According to PBEsol with a finer k-mesh on r2SCAN+rVV10 geometries, a shorted capacitor of polar (Pca21) Hf0.5Zr0.5O2 (001) on Ti-ended TiN(111) and under W(110) (8 cation planes thick, ordered alloy, rock-salt TiN and bcc W strained to fit the film, abrupt single-domain model, polarization counted from cubic fluorite, polarized away from the top interface) (remark: the same calculation in HSE06 missed its lab check; the film became distorted at an interface) has an electron barrier (interface that the polarization points away from) of 1.15 eV, an electron barrier (interface that the polarization points toward) of 0.39 eV, a hole barrier (interface that the polarization points away from) of 2.85 eV and a hole barrier (interface that the polarization points toward) of 3.61 eV.

At the DFT (r2SCAN) level, an O atom (bonded to 1 In and 2 Ga; 3.12 Å from the defect) at interstitial H (charge -1; as H on metal; nearest metals In at 1.8 Å, Zn at 2.0 Å, Ga at 2.9 Å, Ga at 3.0 Å and Ga at 3.2 Å) in amorphous InGaZnO4 (remark: not checked against measurements; a learned potential made the glass; usually not the lowest form at this charge; includes a lasting rearrangement of the glass; without the cell's charged background, about 0.2 eV higher per unit of positive charge; with the core hole its sign may differ) shows an initial-state O 1s binding-energy shift (relative to its element's mean in the defect-free film) of -0.17 eV and an initial-state O 1s binding-energy shift (relative to the same atom without the defect) of -0.08 eV.

At the HSE06 on r2SCAN geometries level, In2O3 (Ia-3) with Lu on 6.25% of the In sites (1.9×10²¹ cm⁻³) (periodic array of neutral dopants, site beside 6 O, at the undoped r2SCAN lattice, site symmetry 2, no spin-orbit coupling) (remark: not checked against measurements; another form is close in energy, and other methods may prefer it) shows a shift of the valence band edge on doping (aligned at the host's cores) of -0.021 eV, a spectral weight kept by the valence band edge of 94 %, a share of the valence band edge on Lu of 0.2 %, a shift of the conduction band edge on doping (aligned at the host's cores) of 0.173 eV, a spectral weight kept by the conduction band edge of 97 % and a share of the conduction band edge on Lu of 2.0 %.

According to PBE0-D3(BJ)//ωB97X-D3(BJ), the gas-phase dissociative electron attachment e⁻ + CrO2HEt → CrO2H + C2H5⁻ (remark: not checked against measurements; the double hybrid and the other functionals disagree) has a thermochemical threshold energy at 0 K of 2.65 eV.

According to DFT (r2SCAN), an O atom (bonded to 2 In, 1 Ga and 1 Zn; 2.94 Å from the defect) at an O vacancy holding one H (charge +1; as H on metal; the missing O was bonded to 1 In, 1 Ga and 2 Zn; nearest metals Ga at 1.8 Å, Zn at 1.9 Å, In at 2.4 Å, Zn at 2.6 Å and Ga at 3.6 Å) in amorphous In-Ga-Zn oxide (In:Ga:Zn = 1:3:2) (remark: not checked against measurements; a learned potential made the glass; without the cell's charged background, about 0.2 eV higher per unit of positive charge; with the core hole its sign may differ) has an initial-state O 1s binding-energy shift (relative to its element's mean in the defect-free film) of 0.41 eV and an initial-state O 1s binding-energy shift (relative to the same atom without the defect) of 0.03 eV.

At the r2SCAN+rVV10 level, aniline adsorbed on amorphous Al2O3 with 7.2 F per nm² (coverage 0.90 per nm², intact) (remark: not checked against measurements; one small patch, and a learned potential made the glass; the surface is metastable, as it has a lower form; a bond of the surface opens) shows an adsorption energy (negative if bound) of -2.00 eV.

At the r2SCAN on r2SCAN+rVV10 geometries level, the reaction Si-N + H2S → Si-SH + H-N of one molecule with one Si-N bond in a-SiCN:H with 39 at.% H (modeled as Si36N22C28H54) (at a representative 1.81 Å Si–N bond, attacked Si coordinated by 1 H, 1 N and 2 C, leaving N by 3 Si at 109° and 123° to the bond) (remark: barely checked against measurements; the glass is a bond-switching model; probably about 0.2 eV too low, to judge by coupled cluster on molecules; includes a lasting rearrangement of the glass) shows a transition-state energy (relative to the free gas and the empty glass) of 1.52 eV.

According to r2SCAN+rVV10, the band of the skeletal bend at B bonded to two Cl and Si (mixed with the skeletal bend at Si bonded to B and three Si; motion of the slab's own bonds; one mode per cell) at the reacting site after the step BCl3(g) → BCl2* + Cl* (at the two atoms of one dimer (bare Si and bare Si)) on Si(001)-(2×1) surface terminated with hydrogen except at the reaction site (slab model with a cell area of 2.4 nm²) (remark: the product may have lower forms) has a share of the named motion in the band of 36 %.